Q: What does rev-vdW-DF2 give for Zr3GeO8 in No. 121?
A: The calculated max. energy gap near EF is 4.079 eV and the calculated electronic gap between occupied and empty levels is 4.079 eV.

Q: What does rMS-RPBEl give for Y4Ru3In in P4/mmm?
A: The near-Fermi-level density of states (DOS, window half-width ≈ 0.4 eV) is 0.545 states/eV per atom.

Q: What does rev-vdW-DF2 give for the (100) surface of ScTaGa in P4/nmm (9.7 Å film)?
A: The near-Fermi-level density of states (DOS, window half-width ≈ 0.2 eV) is 0.930 states/eV per atom.

Task: estimate the LDA result for a V(Si)^{×} center in Ge3Si in No. 148 (64-site supercell, μ_Si at the Si-rich limit) (remark: doubtful: it includes the strain energy of another functional's geometry).
Answer: E_form 1.05 eV

Task: estimate the HSE06 result for a Cu(Si) center in Mn5Si3-type Y5Si3 (1/12 substitution) (remark: doubtful: it includes the strain energy of another functional's geometry).
Answer: substitution energy E_sub 2.31 eV

Q: What does r2SCAN+rVV10 give for a (001)-oriented Al6Ir5 surface in No. 71 (12.7-Å-thick slab)?
A: The near-Fermi-level density of states (DOS, window half-width ≈ 0.2 eV) is 0.278 states/eV per atom.

Task: estimate the PBEsol result for Nb3W2Mo in P4mm (remark: without LO-TO splitting).
Answer: highest phonon wavenumber at q = 0 (without LO–TO splitting) 258 cm^-1

Q: What does r2SCAN give for Ru4Mn2Sc3Hf3 in No. 139?
A: The calculated E_gap is 0.00 eV.

Q: What does WC give for a F(O) center in La4O in No. 221 (25% F doping)?
A: The near-Fermi-level density of states (DOS, window half-width ≈ 0.4 eV) is 1.152 states/eV per atom.

Task: estimate the HSE06 result for Mn2WMoV12 in No. 139.
Answer: V/N 12.9 Å3/atom

Q: What does HSE12s+SOC give for a (100)-oriented Si4CGe3 surface in No. 121 (13.1-Å-thick slab) (remark: doubtful: it includes the strain energy of another functional's geometry)?
A: The γ_surf is 1.58 J m⁻².

Q: What does r2SCAN give for CdAg2GeTe4 in No. 121?
A: The a is 6.366 Å and the lattice parameter c is 12.74 Å.

Task: estimate the r2SCAN result for AcKSeTe in No. 160.
Answer: a 4.705 Å and lattice parameter c 23.83 Å

Q: What does MACE-MPA-0 (machine-learned potential) give for a (10-10)-oriented Al5Ni surface in No. 164 (9.8-Å-thick slab)?
A: The γ_surf is 1.01 J m⁻².

Q: What does HSE06 give for a (010)-oriented Ag2SiSe3 surface in No. 36 (10.8-Å-thick slab)?
A: The γ_surf is 0.20 J m⁻².

Q: What does vdW-DF2 give for a (110)-oriented PdPtCo2 surface in No. 123 (9.3-Å-thick slab)?
A: The net magnetic moment μ is 1.12 Bohr magnetons per atom.

Task: estimate the r2SCAN+SOC result for an Ir(La)^{×} center in Sn3Ni2IrLa3 in No. 157 (vs. pure elements, 27 atoms/cell) (remark: doubtful: it includes the strain energy of another functional's geometry).
Answer: E_form 3.47 eV

Q: What does optB86b-vdW give for a free-standing 2D crystal of PtSnTiS6 in No. 8 (2L)?
A: The valence band maximum below the vacuum level is 6.24 eV.

Task: estimate the LDA result for a Sn(Al) center (site 3 of 3) in Al3GaIn4N8 in No. 156 (1/9 substitution) (remark: doubtful: it includes the strain energy of another functional's geometry).
Answer: substitution energy E_sub 3.42 eV

Q: What does HSE06 give for an Ag(Ru) center in Al5Rh4Ru in No. 123 (1/4 substitution)?
A: The substitution energy E_sub is 2.00 eV.

Task: estimate the r2SCAN result for Pt4SrBaGeSb3 in No. 24.
Answer: V/N 23.0 Å3/atom

Q: What does PBEsol give for SnVO2 in No. 166?
A: The near-Fermi-level density of states (DOS, window half-width ≈ 0.4 eV) is 0.717 states/eV per atom, the spin polarization near the Fermi level is 80.91 % and the largest local spin magnetic moment μ_spin is 1.513 μ_B.

Q: What does r2SCAN+rVV10 give for the (110) surface of LaTa2Fe3 in P4/mmm (6.4 Å film) (remark: doubtful: the reference from which the result counts may be unsound)?
A: The γ_surf is 1.79 J m⁻².

Task: estimate the rev-vdW-DF2 result for a V(As)^{×} center in NbBaAs in No. 129 (supercell size: 48 atoms).
Answer: near-Fermi-level density of states (DOS, window half-width ≈ 0.4 eV) 0.519 states/eV per atom

Q: What does LDA give for a free-standing 2D crystal of Sn3VSSe7 in No. 8 (2L)?
A: The near-Fermi-level density of states (DOS, window half-width ≈ 0.2 eV) is 0.293 states/eV per atom and the largest local spin magnetic moment μ_spin is 0.000 μ_B.

Q: What does PBEsol give for a P(S) center in TlGdS2 in No. 166 (25% P doping)?
A: The a is 4.027 Å, the lattice parameter c is 21.28 Å, the average of the 3 shortest interatomic distances from the doping site is 2.798 Å and the change in average atomic volume is -2.569 %.

Task: estimate the PET-OMat-S (machine-learned potential) result for Rh4VMg3 in No. 166 (remark: without LO-TO splitting).
Answer: highest phonon wavenumber at q = 0 (without LO–TO splitting) 326 cm^-1

Q: What does PBEsol give for a Ni(Fe) center in Pt3Fe in No. 123 (1/8 substitution) (remark: doubtful)?
A: The substitution energy E_sub is 0.57 eV.

Task: estimate the r2SCAN result for a Co(Pt) center in Ag3Pt in No. 221 (1/8 substitution).
Answer: a 4.048 Å, average of the 12 shortest interatomic distances from the doping site 2.844 Å and change in average atomic volume -0.277 %

Q: What does PET-OMat-S (machine-learned potential) give for a W(Nb) center in PdNb2 in No. 69 (1/18 substitution)?
A: The substitution energy E_sub is 0.41 eV.

Task: estimate the N12-SX result for the (100) surface of Cd2SSe in Pmmn (7.8 Å film) (remark: doubtful: this k-mesh is coarse for a metal).
Answer: valence band maximum below the vacuum level 5.46 eV

Task: estimate the HSE06 result for RhIr3P8 in No. 1.
Answer: calculated E_gap 1.15 eV